DFT results

Cd₈S₇Se (No. 25), copper-on-cadmium substitution (site 2 of 6), 1/16 substitution by GGA-PBEsol (remark: doubtful: the moment doesn't fit the electron count, so bands are partly filled on this k-mesh) → total spin magnetic moment of the cell 0.634 Bohr magnetons, largest on-site spin moment 0.213 Bohr magnetons
filled skutterudite ThFe₄P₁₂, neutral iron on the phosphorus site, simulation box of 34 atoms by TM → total spin magnetic moment of the cell 1 Bohr magnetons, largest on-site spin moment 1.234 Bohr magnetons
Ti₂CoAl (No. 8), vanadium-on-titanium substitution (3-fold site), 1/18 substitution by MS-PBEl (remark: doubtful) → total spin magnetic moment of the cell 5.871 Bohr magnetons, largest on-site spin moment 0.868 Bohr magnetons
Ag₂PbSnCl₆ (No. 146), zinc-on-silver substitution (site 2 of 2), 25% Zn-doped by HSE (remark: doubtful) → total spin magnetic moment of the cell 0.500 Bohr magnetons, largest on-site spin moment 0.071 Bohr magnetons
Ni₂SiO₄ spinel, niobium-on-silicon substitution, 1/4 substitution by r²SCAN → total spin magnetic moment of the cell 15 Bohr magnetons, largest on-site spin moment 1.651 Bohr magnetons
SnGe2SiSe8 (P2), In substituting for Ge (site 2 of 2), 1 in 8 by HSE → total spin magnetic moment of the cell 1 Bohr magnetons, largest on-site spin moment 0.086 Bohr magnetons
Li3SbS3 (R-3), Mg substituting for Sb, 1 in 4 by GGA-PBEsol (remark: doubtful: the moment doesn't fit the electron count, so bands are partly filled on this k-mesh) → total spin magnetic moment of the cell 0.869 Bohr magnetons, largest on-site spin moment 0.124 Bohr magnetons
TiSn₃S₂Se₆ (No. 156), neutral titanium on the tin site (site 2 of 3), simulation box of 36 atoms by rVV10 (remark: doubtful) → total spin magnetic moment of the cell 0.210 Bohr magnetons, largest on-site spin moment 0.019 Bohr magnetons
MnPdO₄ (No. 2), tungsten-on-manganese substitution, 1/6 substitution by SOGGA (remark: doubtful) → total spin magnetic moment of the cell 2.968 Bohr magnetons
kesterite-type Cu₂ZnSnSe₄, iridium-on-tin substitution, 12.5% Ir-doped by r²SCAN (remark: doubtful: the moment doesn't fit the electron count, so bands are partly filled on this k-mesh) → total spin magnetic moment of the cell 0.500 Bohr magnetons, largest on-site spin moment 0.226 Bohr magnetons
In₃Ga₄AsSb₆ (No. 8), neutral indium on the antimony site (site 1 of 6), simulation box of 42 atoms by SCAN+rVV10 (remark: doubtful: the moment doesn't fit the electron count, so bands are partly filled on this k-mesh) → total spin magnetic moment of the cell 0.865 Bohr magnetons, largest on-site spin moment 0.079 Bohr magnetons
Ba₂YB₂O₆Cl (No. 11), strontium-on-yttrium substitution, 1/4 substitution by mBEEF → total spin magnetic moment of the cell 0.998 Bohr magnetons, largest on-site spin moment 0.086 Bohr magnetons
MgNi₂O₄ (No. 12), neutral oxygen vacancy (site 2 of 3), simulation box of 28 atoms by HISS → total spin magnetic moment of the cell 8 Bohr magnetons, largest on-site spin moment 1.718 Bohr magnetons
Cd₄HgZn₃Se₈ (No. 156), antimony-on-selenium substitution (site 4 of 8), 1/24 substitution by r²SCAN (remark: doubtful: the moment doesn't fit the electron count, so bands are partly filled on this k-mesh) → total spin magnetic moment of the cell 0.556 Bohr magnetons, largest on-site spin moment 0.140 Bohr magnetons
Cd₅ZnSTe₅ (No. 25), neutral cadmium vacancy (site 2 of 5), simulation box of 24 atoms by DFT-LDA (remark: doubtful) → total spin magnetic moment of the cell 0.343 Bohr magnetons, largest on-site spin moment 0.058 Bohr magnetons
ScGaAl6N8 (Pm), neutral N vacancy (site 4 of 8), 32-atom cell by r2SCAN+rVV10 (remark: doubtful) → total spin magnetic moment of the cell 0.125 Bohr magnetons, largest on-site spin moment 0.014 Bohr magnetons
Sr₃CaHf₄O₁₂ (No. 6), scandium-on-hafnium substitution (site 2 of 2), 1/8 substitution by r²SCAN → total spin magnetic moment of the cell 0.998 Bohr magnetons, largest on-site spin moment 0.129 Bohr magnetons
VB₂F₈ (No. 12), neutral boron self-interstitial, simulation box of 33 atoms by r2SCAN+rVV10 → total spin magnetic moment of the cell 10 Bohr magnetons, largest on-site spin moment 2.507 Bohr magnetons
InSiTe3 (P-31m), Er substituting for In, 1 in 6 by rVV10 (remark: doubtful: the run may have ended in a false, metastable or unconverged electronic or spin state) → total spin magnetic moment of the cell 2.927 Bohr magnetons, largest on-site spin moment 2.676 Bohr magnetons
chalcopyrite CuAlSe2 (I-42d), Pt substituting for Cu, 1 in 8 by r²SCAN → total spin magnetic moment of the cell 0.999 Bohr magnetons, largest on-site spin moment 0.450 Bohr magnetons
wurtsalt ZnZrN₂, germanium-on-nitrogen substitution (6-fold site), 1/18 substitution by r²SCAN → total spin magnetic moment of the cell 1 Bohr magnetons, largest on-site spin moment 0.257 Bohr magnetons
Ba₂TiSnO₆ (No. 25), arsenic-on-oxygen substitution (site 1 of 5), 1/24 substitution by r²SCAN → total spin magnetic moment of the cell 1 Bohr magnetons, largest on-site spin moment 0.405 Bohr magnetons
V₅Se₈ (No. 12), neutral selenium on the vanadium site (site 1 of 3), simulation box of 26 atoms by HSE (remark: doubtful) → total spin magnetic moment of the cell 7.002 Bohr magnetons, largest on-site spin moment 1.992 Bohr magnetons
InSb₂O₄Br (No. 123), selenium-on-bromine substitution, 1/4 substitution by DFT-LDA (remark: doubtful) → total spin magnetic moment of the cell 0.001 Bohr magnetons, largest on-site spin moment 0.000 Bohr magnetons